According to RPBE//rev-vdW-DF2, CH3 on Co/Si-terminated CoSi(100) (remark: the same calculation in rev-vdW-DF2 missed its lab check on binding energies) has a harmonic ΔG_ads at 200 °C, 10 Pa of -0.51 eV, a harmonic ΔG_ads at 300 °C, 10 Pa of -0.27 eV and a harmonic ΔG_ads at 400 °C, 10 Pa of -0.02 eV.
According to rev-vdW-DF2, the band of the bend of OH bonded to Si (mixed with the motion of the slab's own bonds; Si-O stretch of OH bonded to Si; the 3rd highest in wavenumber of 4 such; one mode per cell) at the reacting site before the step O-H* + SiMe3(NMe2) → O-SiMe2(NMe2)* + CH4 on a-SiO2 terminated by OH at an areal density of 4.1 nm⁻² (1.5 nm² cell) (remark: such values missed their lab check in r2SCAN+rVV10; one small patch, and a learned potential made the glass; less sure, as it couples to atoms that were held) has a harmonic vibrational wavenumber ν̃ of 851 cm-1.
At the DFT-HSE06 level, substitutional Ag in diamond cubic silicon (charge 0, spin 1/2, about Cs symmetry, nucleus: Si with 3 Si at 2.32 to 2.35 Å and 1 Ag at 2.48 Å, 3.97 Å from the atom with the most spin) (remark: not the lowest state that a search found; not HSE06's ground state; may be spin-contaminated; sensitive to the k-mesh; rough, as it's sensitive to the k-mesh; the isotropic part lacks core polarization) shows a ²⁹Si A-tensor principal component of least magnitude of 103 MHz, a ²⁹Si principal hyperfine coupling constant (intermediate in magnitude) of 104 MHz and a largest-magnitude principal value of the ²⁹Si hyperfine tensor of 221 MHz.
At the harmonic transition-state theory on RPBE//rev-vdW-DF2 level, the reaction COOH* → COH* + O* on Mo(110) shows a base-10 logarithm of the forward reaction rate constant in s⁻¹ at 200 °C of 9.9, a base-10 logarithm of the forward reaction rate constant in s⁻¹ at 300 °C of 10.5, a base-10 logarithm of the forward reaction rate constant in s⁻¹ at 400 °C of 10.9 and a log10 of the backward rate constant in site⁻¹ s⁻¹ at 300 °C and unit coverages of -3.1.
According to rev-vdW-DF2, a bilayer of MoSSe (S-Mo-Se from the bottom) on MoSSe (Se-Mo-S from the bottom) sliding from AbA BcB to AbA CaC stacking (sites lettered from the bottom, anions in capitals) (remark: not checked against measurements) has an in-plane lattice constant held at the single-layer value of 3.228 Å, a change in the electrostatic potential step (top vacuum minus bottom vacuum) of 151.0 mV, a switchable 2D polarization (half the absolute change in out-of-plane dipole moment per unit area) of 0.669 pC/m, a C11 (2D, monolayer) of 126.2 N/m and a C12 (2D, monolayer) of 28.2 N/m.
At the RPBE//rev-vdW-DF2 level, the reaction Rh(acac)(CO)2* → Rh(acac)(CO)* + CO* on Al/Rh-terminated RhAl(110) (acac: acetylacetonate) shows an ETS − EIS, with the adsorbed reactant as initial state of 0.13 eV and a saddle-point energy with respect to the gaseous reactant of -0.23 eV.
According to HISS + transition-state theory with a kT/h prefactor, a regular O atom near the interface of amorphous Al2O3 on bixbyite In2O3(001) (0.1 Å into the amorphous Al2O3 from interface 1, total charge +1, reaction: O-H → H on another O, sought towards the channel's middle) (remark: one path at one site in one model; not checked against measurements) has a zero-point-corrected log10 of the reverse reaction rate in s⁻¹ at 125 °C of 4.5 and a zero-point-corrected log10 of the reverse reaction rate in s⁻¹ at 400 °C of 8.1.
According to LAK with a full core hole on r2SCAN geometries, the mean spectrum of 8 random O atoms in amorphous In-Ga-Zn oxide (In:Ga:Zn = 1:1:4) (defect-free, quenched sample 3, 1 eV broadening, energy scale calibrated to ZnO's measured peak) (remark: such values missed their lab check; a learned potential made the glass) has an O K-edge absorption onset at a cross section of 0.25 Mb of 532.24 eV, an absorption-weighted mean photon energy ⟨E⟩ at the O K edge from 528 to 548 eV of 538.60 eV and an O K-edge absorption peak energy (single peak) of 536.7 eV.